Calculated properties

uptake of dissolved C3H4N2 by the aqueous [Au(C3H4N2)(H2O)]⁺ cation to form [Au(C3H4N2)2]⁺ with loss of one H2O, ligand, in any protonation state: imidazole; r2SCAN-D4/SMD//B3LYP-D4 with no outer waters (remark: the same calculation in ωB97M-V/SMD missed its lab check; the method's mean absolute error on like measurements is 10.1 log units); log10 of the complex formation constant at 25 °C: 11.8